Computed values

## methylated amorphous SiO2 (a model of SiOCH), with 2.8 Si-CH3 and 1.4 OH per nm², carrying the product of O-H* + MoOF4 → O-MoOF3* + HF, reaction MoOF3* + H2 → MoHF3(OH)*, 1.45 nm² cell, gas at 10 Pa
transition-state theory on HSE06-D3(BJ)//r2SCAN+rVV10 results
remark: not checked against measurements; one patch of a glass that a learned potential made; the adsorbed and transition states count from slightly different forms of the surface; the reference surface relaxed to a lower form; the slab may have a lower form; with estimated vibrations
common logarithm of the forward reaction rate coefficient (per second, from the adsorbed state) at 250 °C: -10.1